Compound  Space group  Case  Theory  Remark  Result
Hf2Cr3Ir  P6_3/mmc  titanium atom occupying a hafnium lattice site (Ti_Hf), 25% Ti substitution  HSE  -  DOS within ~0.4 eV of EF 0.638 states/eV per atom
Ti3Ta3GeSi2  P-62m  -  PET-MAD-S 1.6 (machine-learned potential)  -  elastic constant C44 103.3 GPa; max. Γ phonon freq. (computed cell) 415.1 1/cm; Voigt-Reuss-Hill Poisson ratio ν_VRH 0.268; polycrystalline longitudinal sound velocity 5.425 km s⁻¹; speed of sound (shear waves, polycrystal) 3.055 km s⁻¹; θD from elastic constants 403.0 K
SrMgAu2Ga2 (10-10) surface  P-3m1  11.6 Å slab  r²SCAN  -  work function 4.4 eV
V4InC2Sb  P-6m2  tantalum atom occupying a vanadium lattice site (Ta_V) (site 2 of 2), 1 of 16 replaced  HSE  -  DOS within ~0.4 eV of EF 0.470 states/eV per atom
CrCo2Ge  Fm-3m  -  r²SCAN  -  DOS within ~0.2 eV of EF 0.472 states/eV per atom; mean magnitude of the group velocity on the Fermi surface 2.779 10⁵ m/s; spin polarization ratio near the Fermi energy 95.92 %; largest local magnetic moment (spin contribution) 2.287 Bohr magnetons
Hf2ZnC  Cmcm  -  r2SCAN+SOC  -  DOS within ~0.2 eV of EF 0.373 states/eV per atom
InAl3P2As2  Amm2  neutral arsenic vacancy defect (v_As) (next to 4 Al), 32-atom supercell, referenced to the pure elements  GGA-PBEsol  -  defect formation energy 4.1 eV
In8PAs6Sb  Pmm2  -  r²SCAN  -  lattice parameter a 8.688 Å; unit-cell edge length b 8.693 Å; cell parameter along the c axis 6.123 Å
MoFe4  I4/mmm  -  r²SCAN  doubtful  DOS within ~0.2 eV of EF 0.734 states/eV per atom; spin polarization ratio near the Fermi energy -0.68 %; largest local magnetic moment (spin contribution) 2.697 Bohr magnetons
Zr2CrN3 (010) surface  Immm  9.0 Å slab  DFT-LDA  doubtful: it includes the strain energy of another functional's geometry  γ_surf 1.6 J m⁻²
Li4CdN2  C2/m  -  HSE  -  calculated bandgap 1.5 eV
Ba2Pd6SiAs  R-3m  (10-10) surface, 7.7 Å film  DFT-LDA  doubtful: it includes the strain energy of another functional's geometry  γ_surf 1.3 J m⁻²